DFT results

[HSE06 hybrid DFT] tetragonal Br4I2NbRb2 in I4/mmm, no. 139, neutral V_Rb, 36-atom cell (remark: doubtful: a missing or small moment may come from starting with too little spin, or none): mean density of states in a window of roughly ±0.4 eV centred on EF = 0.444 states/eV per atom
[AM05] tetragonal PbPt5Si in P4/mmm, no. 123, As_Si, 1 in 4: mean density of states in a window of roughly ±0.4 eV centred on EF = 0.260 states/eV per atom
[r2SCAN meta-GGA] hexagonal IrLi2Si3 in P6_3/mmc, no. 194, neutral Si_Li, 36-atom cell: mean density of states in a window of roughly ±0.4 eV centred on EF = 0.181 states/eV per atom
[HLE17] Hf3Ti7Ga3Sb3 in P-62m, neutral Sb interstitial, 32-atom cell: mean density of states in a window of roughly ±0.4 eV centred on EF = 0.798 states/eV per atom
[HSE06 hybrid DFT] Fe3O4 in Amm2: mean density of states in a window of roughly ±0.4 eV centred on EF = 0.148 states/eV per atom, maximum local spin moment = 3.970 μB; vs measured: Fe3O4 (Fd-3m): ordered moment = 3.82 μB (for Fe, A site, polarized neutron diffraction)
[HSE06 hybrid DFT] tetragonal BiLa2O2 in I4/mmm, no. 139, Na_La, 1 in 10: mean density of states in a window of roughly ±0.4 eV centred on EF = 0.096 states/eV per atom
[r2SCAN+SOC] Zr2V3Pt in P63/mmc, neutral V vacancy, 36-atom cell: mean density of states in a window of roughly ±0.4 eV centred on EF = 0.958 states/eV per atom
[r2SCAN meta-GGA] Sc3Ti2TaN6 in C2/m, neutral Sc-on-Ti antisite, 36-atom cell: mean density of states in a window of roughly ±0.4 eV centred on EF = 0.298 states/eV per atom
[DFT-LDA] tetragonal Ca4GaSb in P4/mmm, no. 123: mean density of states in a window of roughly ±0.4 eV centred on EF = 0.500 states/eV per atom
[v2-sregTM] WMo8Pt3 in P2/m, neutral Pt-on-Mo antisite (site 4 of 5), 24-atom cell: mean density of states in a window of roughly ±0.4 eV centred on EF = 0.808 states/eV per atom
[DFT-LDA] tetragonal Ba3O7Sc2 in I4/mmm, no. 139, neutral V_O (site 3 of 3), 24-atom cell: mean density of states in a window of roughly ±0.4 eV centred on EF = 0.718 states/eV per atom
[HISS] rhombohedral Cu6Zn in R-3, no. 148, Li_Zn, 1 in 4: mean density of states in a window of roughly ±0.4 eV centred on EF = 0.220 states/eV per atom